Calculated properties

formula	case	method	remark	¹¹⁵In quadrupolar coupling constant C_Q [MHz]
amorphous In-Zn oxide (In:Zn = 5:1)	In atom (bonded to 5 O at 2.08 to 2.22 Å) (the higher in coupling of 2 such), defect-free, quenched sample 5	LAK on r²SCAN geometries	such values missed their lab check, which had only other elements; a learned potential made the glass	268